DFT results

[r²SCAN+rVV10] nitrogen trifluoride (NF3) (No. 203), (210) face (remark: perhaps lowered by a distortion): specific surface energy = 0.02 J/m2
[r²SCAN] YThO2N (No. 156), (01-12) face (remark: may be polar): specific surface energy = 1.46 J/m2
[r²SCAN] Pt2IrTeSe5 (Pm): shear modulus G = 28 GPa, Young's modulus = 73 GPa
[r²SCAN+U] TlCuO2 (No. 166): mass density = 8.18 g/cm^3, ΔE vs. competing phases = 87 meV atom⁻¹, density of states at the Fermi level = 0.14 per eV per atom
[HSE06] Pb2AlTaO6 (No. 225): net magnetic moment μ = 0.00 Bohr magnetons per atom
[r²SCAN+D3] Te2Se (No. 5): average volume per atom = 31.5 Å^3/atom
[r²SCAN+rVV10] zircon-type yttrium phosphate: formation energy per atom = -3.35 eV/atom
[PBEsol] Ni6Si2B (No. 189), (20-21) face, spin-restricted: WF = 4.99 eV